Computed values

With r²SCAN, we obtain for Co<sub>2</sub>Fe<sub>5</sub> [R-3m] a maximum magnetic moment on an individual atom of 3.00 Bohr magnetons, a magnetization of 2.50 T, a magnitude of the spin polarisation of the Fermi-level density of states of 6 % and an energy change from FM to the most stable non-FM ordering of 200 meV per magnetic atom.

With r²SCAN, we obtain for V<sub>2</sub>B<sub>2</sub>C [R-3m] a maximum magnetic moment on an individual atom of 0.39 Bohr magnetons, a magnetization of 0.00 T, a magnitude of the spin polarisation of the Fermi-level density of states of 0.00 % and an energy change from FM to the most stable non-FM ordering of -6 meV per magnetic atom.

Calculations on LiVAu6 [Fm-3m] with r²SCAN yield a maximum magnetic moment on an individual atom of 2.65 Bohr magnetons, a magnetization of 0.30 T, a magnitude of the spin polarisation of the Fermi-level density of states of 9 % and an energy change from FM to the most stable non-FM ordering of 134 meV per magnetic atom.

Calculations on CoCaO<sub>3</sub> [Pnma] with r²SCAN yield a maximum magnetic moment on an individual atom of 0.79 Bohr magnetons, a magnetization of 0.23 T and an energy change from FM to the most stable non-FM ordering of 1 meV per magnetic atom.

Calculations on Mn<sub>4</sub>CaO<sub>5</sub> [I-4] with r2SCAN+U yield a maximum magnetic moment on an individual atom of 3.98 Bohr magnetons, a magnetization of 0.00 T and an energy change from FM to the most stable non-FM ordering of -139 meV per magnetic atom.

Calculations on Ta3Co2Ni4Zn3 [P-3m1] with r²SCAN yield a maximum magnetic moment on an individual atom of 1.40 Bohr magnetons, a magnetization of 0.00 T, a magnitude of the spin polarisation of the Fermi-level density of states of 0.00 % and an energy change from FM to the most stable non-FM ordering of -49 meV per magnetic atom.

Calculations on tricobalt tetraselenide [C2/m] with r2SCAN+rVV10 yield a maximum magnetic moment on an individual atom of 2.04 Bohr magnetons, a magnetization of 0.00 T, a magnitude of the spin polarisation of the Fermi-level density of states of 0.00 % and an energy change from FM to the most stable non-FM ordering of -63 meV per magnetic atom.

With r2SCAN+U, we obtain for BaMn<sub>2</sub>VO<sub>8</sub>As [R3] a maximum magnetic moment on an individual atom of 4.21 Bohr magnetons, a magnetization of 0.00 T and an energy change from FM to the most stable non-FM ordering of -47 meV per magnetic atom.